- GaAl2PSb2 [P3m1]: PBE formation enthalpy -0.23 eV per atom
- Li2TaNbO6 [R3]: LAK (remark: doubtful: it includes the strain energy of another functional's geometry) formation enthalpy -2.91 eV per atom
- Co3Ag [#59]: PBE (remark: doubtful: it includes the strain energy of another functional's geometry) formation enthalpy 0.33 eV per atom
- GaAl3Sb4 [R3m]: PET-MAD-S 1.6+D3(BJ) (machine-learned potential) formation enthalpy -0.22 eV per atom